| Crystal | Space group | System | observed | Method | Remark | Result |
|---|---|---|---|---|---|---|
| MnP-type nickel germanide | - | - | - | PBEsol | doubtful: it includes the strain energy of another functional's geometry | enthalpy of formation -0.37 eV per atom |
| Cd2HgCl6 | C2/m, No. 12 | - | - | PBE+D3(BJ) | - | volume 25.4 Å³ per atom |
| rock salt aluminum arsenide | - | - | AlAs (sphalerite, F-43m): density = 3.732 g/cm³ (293 K, X-ray density) | PBE | - | a 5.309 Å; volumetric mass density 4.522 g/cm3; average nearest-neighbor distance ⟨dNN⟩ 2.655 Å; mean nearest-neighbour (NN) distance of aluminum for a coordination number of 6 2.655 Å |
| BiSbTe3 | R3m | Ti substituting for Bi, 1 in 7 | - | PBE+D3(BJ) | - | net μ_spin per cell 0.944 μB; largest single-site spin moment (m_max) 0.730 μB |
| SrAu2O4 | I41/a, No. 88 | Sc incorporated on the Sr sublattice (Sc_Sr), 1 in every 4 substituted | - | r2SCAN | doubtful: the moment doesn't fit the electron count, so bands are partly filled on this k-mesh | theoretical widest DOS gap near the Fermi level EF 1.461 eV; theoretical energy separation between the highest filled and lowest empty states 0.000 eV |
| Si2CO6 | C2, No. 5 | N incorporated on the O sublattice (N_O) (site 1 of 3), dopant: N, 16.7% | - | PBEsol | - | net μ_spin per cell 1 μB; largest single-site spin moment (m_max) 0.387 μB |
| WSSe | P3m1 | Cl substituting for Se (site 1 of 4), 1 in 12 | - | AM05 | - | theoretical energy separation between the highest filled and lowest empty states 0.000 eV |
| ordered PbMo0.5W0.5O4 | I-4, No. 82 | - | - | LDA | doubtful: it includes the strain energy of another functional's geometry | ΔE_mix vs. I41/a PbWO4 and I41/a PbMoO4 0.233 meV/atom |
| ordered Sn0.5Ge0.5Se2 | - | 2D sheet | - | PBE | - | electron affinity (EA) 5.44 eV |
| rock-salt TiN | Fm-3m | (110) surface, 13.4 Å film | - | MACE-MPA-0 (machine-learned potential) | - | surface energy γ 2.58 J m⁻² |
| Li4AgCuBi2 | R3m, No. 160 | - | - | PET-OMat-S (machine-learned potential) | - | enthalpy of formation -0.31 eV per atom |
| ordered AlAs0.75P0.25 | P-43m, No. 215 | - | - | GW (G₀W₀@PBE) | - | theoretical band gap 1.91 eV |